| Compound | Space group | Theory | net spin moment [μ_B/atom] |
|---|---|---|---|
| Cu3TlS2 | P-3m1 | HSE06 | 0.00 |
| Cu2La2O5 | P2/c | r2SCAN | 0.00 |
| Zr2Ca2BaO7 | Cmc21 | r2SCAN | 0.00 |
| PdBrCl | P21/c | r²SCAN+rVV10 | 0.00 |
| TiMnBr5 | C2221 | r²SCAN+U+rVV10 | 0.00 |
| Li4Ru7As6 | Im-3m | PBE | 0.25 |
| Rb3I | Pm-3m | rev-vdW-DF2 | 0.00 |
| Al2Lu2SrO7 | I4/mmm | PBE0 | 0.00 |
| SiPH6Br | R3 | r²SCAN+D4 | 0.00 |
| V2NaKO6 | C2 | r²SCAN+U | 0.00 |
| ScRb3P2 | Ibam | r2SCAN | 0.00 |
| Rh4SbTe7 | R3 | r2SCAN | 0.00 |
| Al3Ga2Ti2Ge | P-4m2 | r2SCAN | 0.00 |
| Li4Mn3O8 | F222 | r2SCAN | 0.00 |
| TiNa2N2 | P4/nmm | HSE06 | 0.00 |
| EuCu2Ge2 | I4/mmm | r2SCAN | 0.00 |